Simulation summary

| formula | space group | system | method | result |
|---|---|---|---|---|
| scandium monosilicide (ScSi) | #51 | - | r2SCAN | V/N 19.0 Å^3/atom |
| BaSrLaMnSiHF4 | #160 | - | r2SCAN | maximum on-site magnetic moment 3.21 μ_B; magnetization 0.00 T; ferromagnetic stabilization energy relative to the lowest competing magnetic order -93 meV per magnetic atom |
| LaNbO | P4/nmm | - | r2SCAN | magnetic moment 0.00 μB/atom |
| MnBi2 | #164 | (0001) face | r²SCAN+rVV10 | surface energy σ 0.47 J/m² |